Crystal	Space group	Case	Theory	Remark	Result
ordered Cd0.25Hg0.5Zn0.25Te	P-42m	B-on-Zn substitution, sublattice concentration 1/4	DFT-r2SCAN	doubtful	substitution energy 3.1 eV
Ca2Ir3V(10-10) surface	P63/mmc, no. 194	slab thickness = 14.2 Å	DFT-HSE06	-	work function 3.1 eV
In4MnRh5(110) surface	P4/mmm, no. 123	slab thickness = 4.5 Å	optB88-vdW	-	density of states within about 0.2 eV of the Fermi level 0.780 states/eV per atom; spin polarisation near the Fermi level 8.60 %; largest spin moment on one atom 3.810 μB
As2LaPt2Sr	P-3m1, no. 164	-	DFT-PBEsol	-	elastic constant C33 113.6 GPa; elastic constant C44 34.54 GPa; Poisson's ratio (Hill average) 0.311; longitudinal speed of sound in a polycrystal 3.947 km/s; transverse speed of sound in a polycrystal 2.066 km/s; elastic Debye temperature 243.8 K